We ran DFT-r2SCAN on Zr<sub>3</sub>MgSc<sub>2</sub> (Cmcm, No. 63) and found that its elastic constant (C44) is 52.4 GPa, its elastic constant (C55) is 52.8 GPa and its elastic constant (C66) is 50.0 GPa.
We ran DFT-r2SCAN on Mo<sub>3</sub>W<sub>2</sub>V<sub>2</sub> (C2/m, No. 12) and found that its elastic constant (C11) is 440 GPa, its elastic constant (C12) is 166 GPa, its elastic constant (C13) is 186 GPa, its elastic constant (C22) is 464 GPa, its elastic constant (C23) is 164 GPa and its elastic constant (C33) is 446 GPa.
When CuBaSbTe<sub>3</sub> (P2<sub>1</sub>/m, No. 11) is calculated with r2SCAN+rVV10, the elastic constant (C44) is 19.1 GPa, the elastic constant (C55) is 16.5 GPa, the elastic constant (C66) is 34.6 GPa, the elastic constant (C15) is -0.9 GPa, the elastic constant (C25) is -1.9 GPa and the elastic constant (C35) is 1.4 GPa.
When InK<sub>4</sub>Cl<sub>5</sub> (C2/m, No. 12) is calculated with r2SCAN+rVV10, the elastic constant (C46) is -6.6 GPa.
When Zn<sub>2</sub>Rh<sub>4</sub>Ba<sub>3</sub> (C2/m, No. 12) is calculated with DFT-r2SCAN, the elastic constant (C44) is 17.3 GPa, the elastic constant (C55) is 18.6 GPa, the elastic constant (C66) is 13.4 GPa, the elastic constant (C15) is -8.1 GPa, the elastic constant (C25) is 9.3 GPa and the elastic constant (C35) is 5.6 GPa.
When C2H8Cl6CuNZr (P21/c) is calculated with r2SCAN+rVV10, the elastic constant (C46) is -1.2 GPa.
When ordered Cs<sub>0.5</sub>Li<sub>0.5</sub>Cl (C2/c, No. 15) is calculated with r2SCAN+rVV10, the elastic constant (C46) is 1.9 GPa.
When barium neodymium niobate (Ba<sub>2</sub>NdNbO<sub>6</sub>) (Fm-3m, No. 225) is calculated with DFT-r2SCAN, the elastic constant (C11) is 289 GPa, the elastic constant (C12) is 67.0 GPa and the elastic constant (C44) is 44.0 GPa.
When Ba<sub>3</sub>BO<sub>3</sub>Br<sub>3</sub> (P-1, No. 2) is calculated with r2SCAN+rVV10, the elastic constant (C44) is 11.3 GPa, the elastic constant (C55) is 16.9 GPa, the elastic constant (C66) is 12.2 GPa, the elastic constant (C14) is -4.4 GPa, the elastic constant (C15) is 6.2 GPa and the elastic constant (C16) is -1.1 GPa.
We ran r2SCAN+U on MgMn4Si8O22 (P1) and found that its elastic constant (C45) is 5.2 GPa, its elastic constant (C46) is 0.1 GPa and its elastic constant (C56) is -10.7 GPa.
When Li<sub>2</sub>ThAs<sub>2</sub>O<sub>8</sub> (P2<sub>1</sub>/c, No. 14) is calculated with DFT-r2SCAN, the elastic constant (C11) is 92.7 GPa, the elastic constant (C12) is 50.5 GPa, the elastic constant (C13) is 49.5 GPa, the elastic constant (C22) is 107 GPa, the elastic constant (C23) is 37.0 GPa and the elastic constant (C33) is 153 GPa.
We ran DFT-r2SCAN on Cr<sub>2</sub>SrP<sub>2</sub> (I4/mmm, No. 139) and found that its elastic constant (C11) is 127 GPa, its elastic constant (C12) is 29.3 GPa, its elastic constant (C13) is 45.4 GPa, its elastic constant (C33) is 90.5 GPa, its elastic constant (C44) is 38.8 GPa and its elastic constant (C66) is 44.3 GPa.
We ran DFT-r2SCAN on Al<sub>3</sub>AuHf<sub>4</sub> (Pmm2, No. 25) and found that its elastic constant (C11) is 180 GPa, its elastic constant (C12) is 103 GPa, its elastic constant (C13) is 86.1 GPa, its elastic constant (C22) is 218 GPa, its elastic constant (C23) is 93.6 GPa and its elastic constant (C33) is 221 GPa.
We ran DFT-r2SCAN on SnNi<sub>21</sub>B<sub>20</sub> (Pm-3m, No. 221) and found that its elastic constant (C11) is 369 GPa, its elastic constant (C12) is 131 GPa and its elastic constant (C44) is 87.3 GPa.
When Er3Al5O12 (Ia-3d) is calculated with DFT-r2SCAN, the elastic constant (C11) is 347 GPa, the elastic constant (C12) is 118 GPa and the elastic constant (C44) is 119 GPa.
When Fe<sub>5</sub>Cr (C2/m, No. 12) is calculated with DFT-r2SCAN, the elastic constant (C44) is 108 GPa, the elastic constant (C55) is 91.5 GPa, the elastic constant (C66) is 108 GPa, the elastic constant (C15) is -25.9 GPa, the elastic constant (C25) is 0.8 GPa and the elastic constant (C35) is 26.6 GPa.